Computed values

SbAs (1 0 0) surface (C2/m, no. 12) by r2SCAN+rVV10 → work function Φ 4.2 eV
KBa₄B₃N₆ (Im-3m, no. 229) by DFT (r2SCAN) → ΔEf -1.2 eV/atom
V₅Au₂Ge (I4/mcm, no. 140) by DFT (r2SCAN) → average volume per atom 15 Å³/atom
CaMn₂Si₂ (I4/mmm, no. 139) by DFT (r2SCAN) → ΔEf -0.5 eV/atom